DFT results

At the r²SCAN+rVV10 level, the PdSi (011) [Pnma]/TbHg (110) [Pm-3m] interface shows a work of interfacial separation of 2.47 J/m², a shortest nearest-neighbour distance across the interface of 2.63 Å and a CPD of 1.17 eV.

At the r²SCAN+rVV10 level, the Au (100) [Fm-3m]/In4Sn3O12 (001) [P-1] interface (remark: this method failed a lab check: work of separation) shows a work of interfacial separation of 1.12 J/m².